Calculated properties

| compound | space group | case | measured | method | remark | result |
|---|---|---|---|---|---|---|
| Sr₆Sb₃O₂(101) surface | I4/mmm, tetragonal | 4.9-Å-thick slab | - | r2SCAN | - | work function Φ 2.99 eV |
| Ag₃BrI₂(100) surface | Imm2, orthorhombic | 11.3-Å-thick slab | - | r2SCAN+D4 | - | IP 6.14 eV |
| ordered W₀.₇₅Mo₀.₂₅S₁.₅Te₀.₅ | P6̄m2, hexagonal | neutral antisite molybdenum on the tungsten sublattice (next to 6 Te), calculated in a cell of 36 atoms | - | rev-vdW-DF2 | - | average outward displacement of the defect's nearest neighbors -0.009 angstrom; largest displacement magnitude among host-lattice atoms 0.010 angstrom |
| TiMo₅Al₂ | R3̄m, rhombohedral | neutral molybdenum-site vacancy (next to 4 Al, 9 Mo and 1 Ti), calculated in a cell of 32 atoms | - | r2SCAN | - | largest displacement magnitude among host-lattice atoms 1.618 angstrom |
| ordered Ga₀.₅Al₁.₅NP(010) surface | Cm, monoclinic | 5.2-Å-thick slab | - | PBEsol | - | electron affinity (EA) 4.00 eV |
| Sc₂Pt₃Al | R3̄m, rhombohedral | neutral oxygen interstitial, 24-atom supercell, elemental reference states | - | MS0 | doubtful: it includes the strain energy of another functional's geometry | energy of formation -2.44 eV |
| V₂NiRh | Cmcm, orthorhombic | - | - | SG4 | doubtful: it includes the strain energy of another functional's geometry | alloy formation enthalpy from the Cmmm parent compounds VRh and VNi 12.05 meV per atom |
| HfTa₄Si₃(101) surface | I4/mcm, tetragonal | 6.8-Å-thick slab | - | HSE06 | - | work function Φ 3.96 eV |
| Ti₃Sn | Pm3̄m, cubic | - | - | r2SCAN+SOC | - | electronic density of states near the Fermi level (within about 0.4 eV) 1.344 states/eV per atom |
| Cs₂NaFeCl₆ double perovskite(110) surface | - | 10.9-Å-thick slab | - | HSE06 | - | average nearest-neighbor distance 2.660 angstrom; geometric slab thickness excluding atomic radii 10.67 angstrom; minimum distance between any two atoms 2.272 angstrom |
| Al₂B₄N₅P | P1, triclinic | - | - | r2SCAN+D3(BJ) | - | calculated largest gap near EF 1.980 eV; calculated HOMO-LUMO energy gap ΔEHL 1.980 eV |
| BaSr₂Ag₃O₆ | C2/m, monoclinic | - | - | r2SCAN | - | mean separation ⟨d⟩ between strontium and its 8 closest neighbors 2.712 angstrom; mean separation ⟨d⟩ between barium and its 8 closest neighbors 2.778 angstrom |
| WRh3 | Pmmn | (001) surface, 9.5 Å film | - | rev-vdW-DF2 | - | electronic density of states near the Fermi level (within about 0.2 eV) 1.095 states/eV per atom |
| FePt2Ni | P4/mmm | In substituting for Fe, 1 in 8 | - | HSE06 | doubtful: the run may have ended in a false, metastable or unconverged electronic or spin state | electronic density of states near the Fermi level (within about 0.4 eV) 0.255 states/eV per atom; DOS spin polarization near EF -29.36 % |
| Ta₃Al₂C | P4₁32, cubic | fluorine-on-carbon substitution, 1 of 4 replaced | - | PET-MAD-S 1.6 (machine-learned potential) | - | substitutional energy -0.02 eV |
| NbV2Sn2S10 | P-3m1 | Bi substituting for Sn, 1 in 6 | - | optB88-vdW | - | electronic density of states near the Fermi level (within about 0.4 eV) 0.492 states/eV per atom; DOS spin polarization near EF 54.10 %; largest local spin magnetic moment μ_spin 1.295 Bohr magnetons |
| TiTa₂W₈ | - | (001) slab, around 14 Å in thickness, indices relative to the ordered structure's axes, outermost W exchanged for Nb | - | HSE06 | - | calculated band gap 0.00 eV |
| ZrPdIn₂ | Cmcm, orthorhombic | - | - | PBEsol | - | volume per atom 19.8 Å³/atom |
| UB2C | Pmma | (001) surface, 4.1 Å film | - | HSE06 | - | work function Φ 4.50 eV |
| NaAlPo₂(101) surface | I4/mcm, tetragonal | 10.7-Å-thick slab | - | mBEEF | - | IP 5.07 eV |
| V2Pd9Bi | P4/mmm | - | - | PBEsol | - | electronic density of states near the Fermi level (within about 0.4 eV) 0.910 states/eV per atom; DOS spin polarization near EF 53.92 %; largest local spin magnetic moment μ_spin 1.232 Bohr magnetons |
| HfSSe | C2/m, monoclinic | ultrathin sheet, 5 ML | - | mTASK | - | IP 6.23 eV |
| MgAl₂Se₄ | P4̄2m, tetragonal | sulfur-on-selenium substitution, 1 of 16 replaced | - | r2SCAN | - | substitutional energy -0.40 eV |
| Ba₃SiI₂ | Fddd, orthorhombic | - | - | HISS | - | calculated band gap 0.70 eV |
| KCuO₂(100) surface | Cmcm, orthorhombic | 4.5-Å-thick slab | - | PBEsol | - | electron affinity (EA) 2.38 eV |
| Ti2Pt9Zn | P4/mmm | neutral Ti vacancy, 24-atom cell | - | HSE06 | - | electronic density of states near the Fermi level (within about 0.4 eV) 0.568 states/eV per atom |
| HfTi2O | - | (100) film, about 9 Å thick (on the ordered crystal's own axes) | - | PBEsol+DMFT | - | calculated band gap 0.00 eV |
| Zn₂SiO₄ | I4̄2d, tetragonal | bismuth-on-zinc substitution, 1 of 8 replaced | undoped Zn2SiO4 (willemite, R-3): band gap 5.4 eV | HSE06 | - | calculated largest gap near EF 3.802 eV; calculated HOMO-LUMO energy gap ΔEHL 0.000 eV |
| NaBC(112̄0) surface | P6₃/mmc, hexagonal | 5.6-Å-thick slab | - | HSE06 | - | IP 3.16 eV |
| SnGe₅SeTe₅ | Pm, monoclinic | copper-on-tin substitution, 1 of 4 replaced | - | SevenNet-l3i5 (machine-learned potential) | - | substitutional energy 0.62 eV |
| Pt₂NiSi₄(112̄0) surface | R3̄m, rhombohedral | 9.4-Å-thick slab | - | HISS | - | electronic density of states near the Fermi level (within about 0.2 eV) 0.283 states/eV per atom |
| β-TaNO | P21/c | Lu substituting for Ta, 6.25% Lu | - | r2SCAN | - | unit-cell edge length a 5.018 angstrom; b 5.037 angstrom; c-axis length 5.216 angstrom; ⟨dNN⟩ (dopant site, 7-fold coordination) 2.235 angstrom; relative change in mean atomic volume 1.586 % |